Computed values

formula; space group; functional; result
K₂Os₃WO₁₂; Cm; r2SCAN; enthalpy of formation -1.58 eV per atom
Y₂Ir₄Ga₃Ge; P4̄m2; r2SCAN; "width of the hyperbolic frequency range 0.00 eV; interband ε2 averaged over 800–2500 nm 30"
ordered Au₂Ga₀.₅Al₀.₅; P4/mmm; r2SCAN; interband ε2 averaged over 800–2500 nm 40
AmMo₂Si₂C; P4/mmm; r2SCAN; "magnetic moment on the americium atom 5.99 μB; magnetic moment on the molybdenum atom -0.10 μB; magnetic moment on the silicon atom -0.03 μB"